According to DFT-r2SCAN, Ti5In2Ga (space group I4/mmm) has a plasma frequency of 2.25 eV, an rms electron group velocity at EF of 2.09 ×10⁵ m/s, a ρ0 × λ of 23.0 ×10⁻¹⁶ Ω m², a smallest intraband plasma frequency of 1.41 eV, a ħω_p (max) of 2.57 eV and a resistivity–mean free path product along the best axis of 18.6 ×10⁻¹⁶ Ω m².
According to r2SCAN+rVV10, Y6Bi3SbTe2 (space group C2/m) has a plasma frequency of 3.75 eV, an rms electron group velocity at EF of 7.32 ×10⁵ m/s, a ρ0 × λ of 26.1 ×10⁻¹⁶ Ω m², a smallest intraband plasma frequency of 3.68 eV, a ħω_p (max) of 3.82 eV and a resistivity–mean free path product along the best axis of 25.2 ×10⁻¹⁶ Ω m².
At the DFT-r2SCAN level, Ga3Sn2 (space group R-3m) shows a plasma frequency of 9.74 eV, an rms electron group velocity at EF of 13.5 ×10⁵ m/s, a ρ0 × λ of 7.38 ×10⁻¹⁶ Ω m², a smallest intraband plasma frequency of 9.72 eV, a ħω_p (max) of 9.75 eV and a resistivity–mean free path product along the best axis of 7.28 ×10⁻¹⁶ Ω m².
At the DFT-r2SCAN level, Mg2RhGa6 (space group P-3m1) shows a plasma frequency of 5.31 eV, an rms electron group velocity at EF of 7.47 ×10⁵ m/s, a ρ0 × λ of 14.3 ×10⁻¹⁶ Ω m², a smallest intraband plasma frequency of 4.88 eV, a ħω_p (max) of 5.52 eV and a resistivity–mean free path product along the best axis of 13.7 ×10⁻¹⁶ Ω m².
At the DFT-r2SCAN level, Ti4NbC4 (space group I4/m) shows a plasma frequency of 3.67 eV, an rms electron group velocity at EF of 3.75 ×10⁵ m/s, a ρ0 × λ of 14.4 ×10⁻¹⁶ Ω m², a smallest intraband plasma frequency of 3.16 eV, a ħω_p (max) of 3.90 eV and a resistivity–mean free path product along the best axis of 13.0 ×10⁻¹⁶ Ω m².
According to DFT-r2SCAN, Ba5Ca4 (space group I4/mmm) has a plasma frequency of 1.46 eV, an rms electron group velocity at EF of 2.73 ×10⁵ m/s, a ρ0 × λ of 68.5 ×10⁻¹⁶ Ω m², a smallest intraband plasma frequency of 1.43 eV, a ħω_p (max) of 1.47 eV and a resistivity–mean free path product along the best axis of 68.2 ×10⁻¹⁶ Ω m².
At the DFT-r2SCAN level, BaCrRuP2 (space group I-4m2) shows a plasma frequency of 3.31 eV, an rms electron group velocity at EF of 4.78 ×10⁵ m/s, a ρ0 × λ of 22.2 ×10⁻¹⁶ Ω m², a smallest intraband plasma frequency of 1.60 eV, a ħω_p (max) of 3.90 eV and a resistivity–mean free path product along the best axis of 16.5 ×10⁻¹⁶ Ω m².
At the DFT-r2SCAN level, CaPd2O4 (space group I41/a) shows a plasma frequency of 2.57 eV, an rms electron group velocity at EF of 2.44 ×10⁵ m/s, a ρ0 × λ of 20.0 ×10⁻¹⁶ Ω m², a smallest intraband plasma frequency of 1.74 eV, a ħω_p (max) of 2.90 eV and a resistivity–mean free path product along the best axis of 16.8 ×10⁻¹⁶ Ω m².
According to DFT-r2SCAN, Ce2Pt8P (space group Amm2) has a plasma frequency of 3.05 eV, an rms electron group velocity at EF of 3.24 ×10⁵ m/s, a ρ0 × λ of 20.8 ×10⁻¹⁶ Ω m², a smallest intraband plasma frequency of 2.59 eV, a ħω_p (max) of 3.57 eV and a resistivity–mean free path product along the best axis of 15.5 ×10⁻¹⁶ Ω m².
At the DFT-r2SCAN level, Ba4MgSn3O12 (space group Im-3m) shows a plasma frequency of 1.40 eV, an rms electron group velocity at EF of 1.52 ×10⁵ m/s, a ρ0 × λ of 42.2 ×10⁻¹⁶ Ω m² and a transport spin polarization Pt of -100 %.
At the DFT-r2SCAN level, Na2Tl7 (space group P-31m) shows a plasma frequency of 4.96 eV, an rms electron group velocity at EF of 7.84 ×10⁵ m/s, a ρ0 × λ of 17.2 ×10⁻¹⁶ Ω m², a smallest intraband plasma frequency of 4.22 eV, a ħω_p (max) of 5.28 eV and a resistivity–mean free path product along the best axis of 16.0 ×10⁻¹⁶ Ω m².
According to DFT-r2SCAN, Ba4Sr3Zn (space group P4/mmm) has a plasma frequency of 2.01 eV, an rms electron group velocity at EF of 3.50 ×10⁵ m/s, a ρ0 × λ of 46.4 ×10⁻¹⁶ Ω m², a smallest intraband plasma frequency of 0.94 eV, a ħω_p (max) of 2.37 eV and a resistivity–mean free path product along the best axis of 33.8 ×10⁻¹⁶ Ω m².
According to DFT-r2SCAN, Y3MgZn8 (space group R3m) has a plasma frequency of 3.36 eV, an rms electron group velocity at EF of 4.49 ×10⁵ m/s, a ρ0 × λ of 20.7 ×10⁻¹⁶ Ω m², a smallest intraband plasma frequency of 2.61 eV, a ħω_p (max) of 3.67 eV and a resistivity–mean free path product along the best axis of 17.5 ×10⁻¹⁶ Ω m².
At the DFT-r2SCAN level, Pr2Co12P7 (space group P-6) shows a plasma frequency of 1.54 eV, an rms electron group velocity at EF of 1.64 ×10⁵ m/s, a ρ0 × λ of 39.5 ×10⁻¹⁶ Ω m², a smallest intraband plasma frequency of 1.30 eV, a ħω_p (max) of 1.95 eV and a resistivity–mean free path product along the best axis of 26.7 ×10⁻¹⁶ Ω m².
At the DFT-r2SCAN level, ZrNbAl (space group I4/mmm) shows a plasma frequency of 4.36 eV, an rms electron group velocity at EF of 3.93 ×10⁵ m/s, a ρ0 × λ of 10.9 ×10⁻¹⁶ Ω m², a smallest intraband plasma frequency of 4.32 eV, a ħω_p (max) of 4.38 eV and a resistivity–mean free path product along the best axis of 10.4 ×10⁻¹⁶ Ω m².
According to DFT-r2SCAN, Co2AlSi (space group P4/mmm) has a plasma frequency of 5.48 eV, an rms electron group velocity at EF of 7.15 ×10⁵ m/s, a ρ0 × λ of 12.0 ×10⁻¹⁶ Ω m², a smallest intraband plasma frequency of 5.42 eV, a ħω_p (max) of 5.59 eV and a resistivity–mean free path product along the best axis of 11.9 ×10⁻¹⁶ Ω m².
At the DFT-r2SCAN level, Gd2RuOsP2O2 (space group P-4m2) shows a plasma frequency of 2.93 eV, an rms electron group velocity at EF of 5.03 ×10⁵ m/s, a ρ0 × λ of 30.5 ×10⁻¹⁶ Ω m², a smallest intraband plasma frequency of 0.37 eV, a ħω_p (max) of 3.58 eV and a resistivity–mean free path product along the best axis of 20.5 ×10⁻¹⁶ Ω m².
At the DFT-r2SCAN level, Ca3Pd4Si2 (space group C2/m) shows a plasma frequency of 4.10 eV, an rms electron group velocity at EF of 5.94 ×10⁵ m/s, a ρ0 × λ of 19.7 ×10⁻¹⁶ Ω m², a smallest intraband plasma frequency of 1.50 eV, a ħω_p (max) of 6.10 eV and a resistivity–mean free path product along the best axis of 10.2 ×10⁻¹⁶ Ω m².
According to DFT-r2SCAN, Ni6Ge2Sb (space group P-62m) has a plasma frequency of 4.04 eV, an rms electron group velocity at EF of 4.97 ×10⁵ m/s, a ρ0 × λ of 15.7 ×10⁻¹⁶ Ω m², a smallest intraband plasma frequency of 3.92 eV, a ħω_p (max) of 4.26 eV and a resistivity–mean free path product along the best axis of 13.6 ×10⁻¹⁶ Ω m².
According to DFT-r2SCAN, Y2FeRu5B2 (space group P4/mbm) has a plasma frequency of 3.21 eV, an rms electron group velocity at EF of 2.74 ×10⁵ m/s, a ρ0 × λ of 15.5 ×10⁻¹⁶ Ω m², a smallest intraband plasma frequency of 1.94 eV, a ħω_p (max) of 4.83 eV and a resistivity–mean free path product along the best axis of 7.97 ×10⁻¹⁶ Ω m².
According to DFT-r2SCAN, TbZn (space group Pm-3m) has a plasma frequency of 4.20 eV, an rms electron group velocity at EF of 4.04 ×10⁵ m/s, a ρ0 × λ of 12.4 ×10⁻¹⁶ Ω m² and a transport spin polarization Pt of -7 %.
According to DFT-r2SCAN, SrMg2InSn (space group I4mm) has a plasma frequency of 4.05 eV, an rms electron group velocity at EF of 8.66 ×10⁵ m/s, a ρ0 × λ of 26.6 ×10⁻¹⁶ Ω m², a smallest intraband plasma frequency of 2.70 eV, a ħω_p (max) of 4.58 eV and a resistivity–mean free path product along the best axis of 21.1 ×10⁻¹⁶ Ω m².
At the DFT-r2SCAN level, Ti2Nb3Ge3 (space group Cmcm) shows a plasma frequency of 2.64 eV, an rms electron group velocity at EF of 2.31 ×10⁵ m/s, a ρ0 × λ of 18.6 ×10⁻¹⁶ Ω m², a smallest intraband plasma frequency of 1.74 eV, a ħω_p (max) of 3.67 eV and a resistivity–mean free path product along the best axis of 10.5 ×10⁻¹⁶ Ω m².
According to DFT-r2SCAN, YbIrGe3 (space group I4mm) has a plasma frequency of 3.55 eV, an rms electron group velocity at EF of 4.70 ×10⁵ m/s, a ρ0 × λ of 18.9 ×10⁻¹⁶ Ω m², a smallest intraband plasma frequency of 3.28 eV, a ħω_p (max) of 4.03 eV and a resistivity–mean free path product along the best axis of 14.0 ×10⁻¹⁶ Ω m².